Calculated properties

Cu7Be6 [I4/mmm] by anisotropic Eliashberg theory in r²SCAN → T_c (anisotropic Eliashberg, r2SCAN, any SOC correction included) 0.0 K
Bi6PoO12 [#148], temperature: 900, bands: hse06, carriers: electrons, doping: 19 by AMSET without the carriers' screening of phonons (r²SCAN's bands fitted to HSE06's, with spin-orbit coupling) → AMSET-predicted Seebeck coefficient α at 900 K for 10¹⁹ cm⁻³ electron doping -513 μV/K, n-type PF_max at 900 K calculated with AMSET 0.4 μW/(cm K²), peak n-type thermoelectric power factor S²σ at 900 K along the most favorable axis, from AMSET 0.8 μW/(cm K²), ratio of the maximum n-type power factor along the best axis to the worst-axis power factor at the same carrier concentration (AMSET, 900 K) 5.6, maximum figure of merit zT under electron doping at 900 K using an assumed lattice thermal conductivity 0.03
Sr2AgHg2V3O12(100) surface [#142] by r2SCAN → surface energy 0.73 J m-2
copper gallium aluminum selenide (Cu2GaAlSe4) [#17] by r2SCAN → atomic volume 21.7 Å3/atom
hafnium vanadium oxide (Hf3V4O16) [#2] by r²SCAN+U → bulk modulus K 149 GPa
zinc indium oxide (ZnIn5O8) [#216] by r²SCAN+rVV10, from the optical spectrum → plasma frequency ω_p of the free electrons 3.07 eV
tantalum vanadium silicide (Ta2VSi6) [#21] by revTPSS → density 7.84 g/cm3, D(E_F) 0.42 per eV per atom
Cs-Au-In-Ga compound Cs8AuIn8Ga3 [#167] by r2SCAN → modulus of rigidity 7 GPa, Young modulus 19 GPa